Calculated properties

α-cristobalite SiO2(101) with 4.9 single silanols per nm², Cl atom (bonded to Al; accepting an H bond from O; one of 2 alike) of intact adsorbed AlMeCl2, coverage 0.61 per nm² by HSE06 ΔSCF on r2SCAN+rVV10 geometries (remark: its lab check passed, but had no case like this) -> E_B(Cl 2p3/2) (adsorbate-free surface E_vac = 0, calibrated to one experimental line) 204.78 eV
(2×2)-O/Ru(0001) (0.25 ML, hcp hollow), Cl atom (in ClHSi; bonded to Si, and to Ru of the surface) of reacted SiH2Cl2 (split into ClHSi (on O and Ru), H (on Ru) and Cl (on Ru)), coverage 0.99 per nm² by r2SCAN ΔSCF on r2SCAN+rVV10 geometries (remark: its lab check passed, but had no case like this; other products may be lower) -> E_B(Cl 2p3/2) (E_F = 0, calibrated to one experimental line) 198.83 eV
am-InGaZnO4 with a surface OH concentration of 6.9 per nm², Cl atom (bonded to Si, and to Zn of the surface; accepting an H bond from O) of intact adsorbed SiCl4, coverage 0.86 per nm² by PBEsol ΔSCF on r2SCAN+rVV10 geometries (remark: its lab check passed, but had no case like this; one small patch, and a learned potential made the glass; the surface is metastable, as it has a lower form; at best metastable, as a reacted form is lower) -> E_B(Cl 2p3/2) (adsorbate-free surface E_vac = 0, calibrated to one experimental line) 203.50 eV
clean RuAl(110), Cl atom (bonded to P; one of 2 alike) of intact adsorbed PCl3, coverage 1.00 per nm² by r2SCAN ΔSCF on r2SCAN+rVV10 geometries (remark: its lab check passed, but had no case like this; at best metastable, as a reacted form is lower) -> E_B(Cl 2p3/2) (E_F = 0, calibrated to one experimental line) 198.92 eV
bare α-Al2O3(0001), Cl atom (bonded to Al of the surface) of the adsorbed product of the step SiMe3Cl → SiMe3* + Cl*, coverage 0.73 per nm² by HSE06 ΔSCF on r2SCAN+rVV10 geometries (remark: its lab check passed, but had no case like this; the product may have lower forms) -> E_B(Cl 2p3/2) (adsorbate-free surface E_vac = 0, calibrated to one experimental line) 202.99 eV
clean Ir(111) surface, Cl atom (bonded to 3 Ir of the surface) of reacted SiMe3Cl (split into C3H9Si (on Ir) and Cl (on Ir)), coverage 0.98 per nm² by RPBE ΔSCF on r2SCAN+rVV10 geometries (remark: its lab check passed, but had no case like this; other products may be lower) -> E_B(Cl 2p3/2) (E_F = 0, calibrated to one experimental line) 198.86 eV
Si(100)-(2×1), with one OH and one H on each dimer, and every OH on the same side of the row, Cl atom (bonded to B; one of 3 alike) of intact adsorbed BCl3, coverage 0.85 per nm² by PBEsol ΔSCF on r2SCAN+rVV10 geometries (remark: its lab check passed, but had no case like this; at best metastable, as a reacted form is lower) -> E_B(Cl 2p3/2) (adsorbate-free surface E_vac = 0, calibrated to one experimental line) 203.52 eV
am-HfO2 with a surface OH concentration of 6.7 per nm², Cl atom (bonded to Ta; accepting an H bond from O; one of 3 alike) of intact adsorbed TaCl5, coverage 0.84 per nm² by PBEsol ΔSCF on r2SCAN+rVV10 geometries (remark: its lab check passed, but had no case like this; one small patch, and a learned potential made the glass; a bond of the surface opens) -> E_B(Cl 2p3/2) (adsorbate-free surface E_vac = 0, calibrated to one experimental line) 202.99 eV
clean (001)-oriented C54 TiSi2 surface, Cl atom (bonded to Zr, and to Ti of the surface; Cl-Zr 2.51 Å, Cl-surface Ti 2.45 Å; one of 2 alike) of intact adsorbed ZrCl4, coverage 0.64 per nm² by RPBE ΔSCF on r2SCAN+rVV10 geometries (remark: its lab check passed, but had no case like this; the thin slab distorts; the surface is metastable, as it has a lower form; partly dissociated, with a bond stretched by over 18%) -> E_B(Cl 2p3/2) (E_F = 0, calibrated to one experimental line) 199.18 eV